We ran r2SCAN+U on BaZnCrF$_{7}$ [P2$_{1}$/c, No. 14] and found that its calculated energy gap is 4.02 eV.
When LiNdSn [P6$_{3}$mc, No. 186] is calculated with r2SCAN, the DOS(E$_{F}$) is 0.17 per eV per atom.
When HfZrB4 [Immm] is calculated with r2SCAN, the B–B nearest-neighbor distance is 1.82 Å, the shortest Hf–B distance is 2.53 Å and the shortest Zr–B distance is 2.53 Å.
When ScRuPtAl [Pmmm] is calculated with r2SCAN, the shortest Pt–Al distance is 2.69 Å and the shortest Sc–Ru distance is 2.69 Å.
When Cs$_{2}$LiBiCl$_{6}$ [Fm$\bar{3}$m, No. 225] is calculated with r2SCAN+rVV10, the Cl NQR frequency ν$_{NQR}$ (highest line) is 9.68 MHz.
When Hf$_{2}$Pd$_{3}$ [Cmcm, No. 63] is calculated with r2SCAN, the unscreened free-carrier plasma energy ħω_p is 4.10 eV, the minimum unscreened plasma energy over polarizations is 3.41 eV, the energy of the lowest plasmon mode is 11.66 eV, the solar absorptance of an opaque sample is 49 %, the T$_{lum}$ (film thickness 10 nm) is 45 % and the bandwidth of hyperbolic dispersion is 0.00 eV.
When Nb$_{2}$Pd$_{9}$Bi [P4/mmm, No. 123] is calculated with r2SCAN, the Re ε$_{r}$ at 633 nm wavelength is 2.4 and the dielectric loss factor ε″ at 633 nm wavelength is 36.
We ran r2SCAN on Lu(OH)Se [P21/m] and found that its shear modulus is 32.3 GPa, its E-modulus is 84.4 GPa, its Poisson's ratio ν is 0.31, its calculated density is 7.10 g/cm^3, its bulk modulus under hydrostatic loading is 71.2 GPa and its universal elastic anisotropy (A$_{U}$) is 1.5.